Simulation summary

## amorphous mixed oxide of indium, gallium and zinc in the atomic proportions 2:3:1, In atom (bonded to 7 O; to 6 O without the defect; 3.39 Å from the defect) at interstitial H (charge +1; as a hydroxyl; nearest metals Ga at 2.5 Å, In at 2.6 Å, In at 2.8 Å, In at 2.8 Å and In at 3.1 Å)
LAK on r2SCAN geometries results
remark: such values missed their lab check, which had only other elements; a learned potential made the glass
¹¹⁵In NMR quadrupolar coupling parameter C_Q: 155 MHz

## non-crystalline In-Ga oxide of metal composition In:Ga = 2:1, In atom (bonded to 6 O; 3.90 Å from the defect) at interstitial H (charge -1; as H on metal; nearest metals Ga at 1.7 Å, In at 1.9 Å, Ga at 3.0 Å, In at 3.2 Å and In at 3.4 Å)
HSE06 on r2SCAN geometries results
remark: such values missed their lab check, which had only other elements; a learned potential made the glass; the structure isn't a minimum in HSE06; usually not the lowest form at this charge; the sign means little, as η is near 1
¹¹⁵In NMR quadrupolar coupling parameter C_Q: 94 MHz

## amorphous mixed oxide of indium, gallium and zinc in the atomic proportions 2:1:2, In atom (bonded to 5 O and 1 H; to 5 O without the defect; 1.78 Å from the defect) at an O vacancy holding one H (charge +1; as H on metal; the missing O was bonded to 3 In and 1 Zn; nearest metals In at 1.8 Å, Zn at 2.0 Å, In at 2.2 Å, Ga at 3.5 Å and Zn at 3.7 Å)
r2SCAN results
remark: such values missed their lab check, which had only other elements; a learned potential made the glass; includes a lasting rearrangement of the glass
¹¹⁵In NMR quadrupolar coupling parameter C_Q: -170 MHz
η_Q: 0.84

## amorphous In2O3, In atom (bonded to 6 O; 2.61 Å from the defect) at interstitial H (charge -1; as a hydroxyl; nearest metals In at 2.6 Å, In at 2.7 Å, In at 2.7 Å, In at 2.8 Å and In at 2.9 Å)
HSE06 on r2SCAN geometries results
remark: such values missed their lab check, which had only other elements; a learned potential made the glass; it may ionize in a larger cell; metals trap two of the electrons, and in HSE06 such forms are almost never as stable as charge +1; includes a lasting rearrangement of the glass
¹¹⁵In NMR quadrupolar coupling parameter C_Q: 255 MHz

## non-crystalline In-Ga oxide of metal composition In:Ga = 3:1, In atom (bonded to 5 O and 1 H; to 6 O without the defect; 2.01 Å from the defect) at an O vacancy holding one H (charge -1; as H on metal; the missing O was bonded to 4 In; nearest metals In at 2.0 Å, In at 2.3 Å, In at 2.3 Å, In at 2.3 Å and In at 3.6 Å)
r2SCAN results
remark: such values missed their lab check, which had only other elements; a learned potential made the glass; it may ionize in a larger cell; metals trap two of the electrons, and in HSE06 such forms are almost never as stable as charge +1
¹¹⁵In NMR quadrupolar coupling parameter C_Q: -126 MHz
η_Q: 0.83

## amorphous mixed oxide of indium, gallium and zinc in the atomic proportions 2:1:3, In atom (bonded to 5 O; to 6 O without the defect; 2.41 Å from the defect) at an O vacancy holding two H (charge +2; as one H on metal and a hydroxyl; the missing O was bonded to 3 In and 1 Zn; nearest metals In at 2.0 Å, Zn at 2.3 Å, In at 2.4 Å, In at 2.8 Å and Zn at 2.8 Å)
LAK on r2SCAN geometries results
remark: such values missed their lab check, which had only other elements; a learned potential made the glass
¹¹⁵In NMR quadrupolar coupling parameter C_Q: -239 MHz

## non-crystalline In-Ga oxide of metal composition In:Ga = 1:1, In atom (bonded to 6 O at 2.00 to 2.60 Å), defect-free quenched configuration #8
r2SCAN results
remark: such values missed their lab check, which had only other elements; a learned potential made the glass
¹¹⁵In NMR quadrupolar coupling parameter C_Q: -417 MHz
η_Q: 0.79

## amorphous mixed oxide of indium, gallium and zinc in the atomic proportions 10:1:1, In atom (with a share of the trapped electrons; neighbours O at 2.16, 2.17, 2.25, 2.30 and 2.39 Å; nearest metal In at 2.89 Å; 4.62 Å from the defect) at interstitial H (charge -1; as a hydroxyl; nearest metals Ga at 2.5 Å, In at 2.7 Å, In at 2.9 Å, In at 2.9 Å and In at 2.9 Å)
HSE06 on r2SCAN geometries results
remark: such values missed their lab check, which had only other elements; a learned potential made the glass; metals trap two of the electrons, and in HSE06 such forms are almost never as stable as charge +1
¹¹⁵In NMR quadrupolar coupling parameter C_Q: 164 MHz
η_Q: 0.66

## amorphous mixed oxide of indium, gallium and zinc in the atomic proportions 1:1:4, In atom (bonded to 4 O; 3.53 Å from the defect) at an O vacancy holding one H (charge +1; as H on metal; the missing O was bonded to 1 In, 1 Ga and 2 Zn; nearest metals Ga at 1.8 Å, Zn at 2.0 Å, In at 2.5 Å, Zn at 2.6 Å and Ga at 3.2 Å)
HSE06 on r2SCAN geometries results
remark: such values missed their lab check, which had only other elements; a learned potential made the glass; the sign means little, as η is near 1
¹¹⁵In NMR quadrupolar coupling parameter C_Q: -207 MHz

## non-crystalline In-Ga oxide of metal composition In:Ga = 1:2, In atom (bonded to 6 O; 3.43 Å from the defect) at interstitial H (charge -1; as a hydroxyl; nearest metals Ga at 2.5 Å, In at 2.7 Å, Ga at 2.8 Å, Ga at 3.0 Å and In at 3.1 Å)
LAK on r2SCAN geometries results
remark: such values missed their lab check, which had only other elements; a learned potential made the glass; metals trap two of the electrons, and in HSE06 such forms are almost never as stable as charge +1
¹¹⁵In NMR quadrupolar coupling parameter C_Q: 288 MHz

## amorphous In-Zn oxide (In:Zn = 2:1), In atom (bonded to 6 O at 2.08 to 2.51 Å), defect-free, quenched sample 6
HSE06 on r2SCAN geometries results
remark: such values missed their lab check, which had only other elements; a learned potential made the glass
¹¹⁵In NMR quadrupolar coupling parameter C_Q: -326 MHz

## non-crystalline In-Zn oxide of metal composition In:Zn = 1:2, In atom (with a share of the trapped electrons; neighbours O at 2.16, 2.21, 2.24 and 2.25 Å; nearest metal Zn at 2.88 Å; 3.12 Å from the defect) at interstitial H (charge -1; as a hydroxyl; nearest metals Zn at 2.4 Å, Zn at 2.4 Å, In at 2.6 Å, In at 2.7 Å and Zn at 2.7 Å)
r2SCAN results
remark: such values missed their lab check, which had only other elements; a learned potential made the glass; it may ionize in a larger cell; metals trap two of the electrons, and in HSE06 such forms are almost never as stable as charge +1; includes a lasting rearrangement of the glass; the sign means little, as η is near 1
¹¹⁵In NMR quadrupolar coupling parameter C_Q: 246 MHz
η_Q: 0.88